Simulation summary

An O atom (bonded to 2 In and 1 Zn; 2.98 Å from the defect) at an O vacancy (charge +2; the missing O was bonded to 1 In and 2 Ga; nearest metals Ga at 1.9 Å, Ga at 2.0 Å, In at 2.4 Å, Ga at 3.3 Å and Ga at 3.5 Å) in amorphous InGaZnO4 of low density (4.75 g/cm³) was studied in DFT-r2SCAN (remark: such values missed their lab check; a learned potential made the glass), where its ¹⁷O quadrupole coupling C_Q (eQV_zz/h) equals 6.23 MHz and its quadrupole asymmetry parameter η equals 0.37.